Simulation summary

At the SevenNet-l3i5 (machine-learned potential) level, PdIn2 [P4/mmm] shows a lowest zone-centre optic mode frequency (negative when imaginary) of 54.05 cm^-1.

At the r2SCAN+D4 level, rhombohedral BeHgMg2Te4 [R3m, No. 160] shows an ε_∞ (isotropic average) of 6.754 and a static refractive index n(0) averaged over directions of 2.599.

At the PET-OMAD-S (machine-learned potential) level, monoclinic BeCd3Te4 [Cm, No. 8] shows a mean atomic volume of 31 A^3/atom.

At the r2SCAN level, tetragonal InAl3P2As2 [P-4m2, No. 115] (+2% uniaxial deformation along [110], cell otherwise fixed) shows a calculated lowest direct band-gap energy E_dir of 1.638 eV.

According to PET-OMAD-S+D3(BJ) (machine-learned potential), HfSe2Cl2 [P-1] (remark: without LO-TO splitting) has a highest Γ-point phonon frequency of 314 cm^-1.

At the LDA (VWN) level, cubic MoMn2Al [Fm-3m, No. 225] (-4.5% biaxial strain in (001), no Poisson relaxation) shows a calculated band gap E_g of 0.0 eV.

At the r2SCAN level, V5Au [Cmmm] shows a mean atomic volume of 14 A^3/atom.

According to HSE06, Na2MgSbH [P4/mmm] has a calculated band gap E_g of 0.0 eV.

According to r2SCAN, zinc-blende indium phosphide (+2.4% [110]/[001] shear strain) has a nearest-neighbor distance averaged over all atoms of 2.547 Å, a shortest P–neighbor distance in the first coordination shell of 2.547 Å and a maximum distance from P to its first-shell neighbors of 2.567 Å.

According to HISS, hexagonal TiC (titanium carbide) [P-6m2, No. 187] has a calculated band gap E_g of 0.0 eV.

According to N12, orthorhombic CsRb3C4N4 [Fmm2, No. 42] has a Debye temperature derived from elastic moduli of 146.8 K.

According to PBEsol, monoclinic LiBeN [P21/c, No. 14] has a lowest zone-centre optic mode frequency (negative when imaginary) of 274.7 cm^-1, a direction-averaged lattice contribution to the thermal conductivity at 300 K of 16.17 W/(m·K) and a mean phonon thermal conductivity κ_ph at 300 K, excluding phonon-isotope scattering of 16.58 W/(m·K).

According to r2SCAN, rhombohedral CdB2SiO6 [R-3, No. 148] has an electron effective mass m* of 0.57 mₑ.

At the PBEsol+DMFT level, La2PtNiZn4 [Amm2] (on the lattice of La2PtAuZn4) shows a largest lasting magnetic moment of any d shell in the paramagnetic regime of 0.053 μB, a max. instantaneous d moment of 0.945 μB and a quasiparticle mass renormalization of 1.053.

At the PBEsol level, monoclinic Co2NiIn3 [C2/m, No. 12] shows a bulk modulus B_0 of 130 GPa.

At the HSE06 level, monoclinic MgCd3Te4 [C2/m, No. 12] (remark: doubtful: the cells may differ in a second way, such as a distortion that only some of them made, so their differences needn't come from the stated change) shows a calculated band gap E_g of 0.3 eV.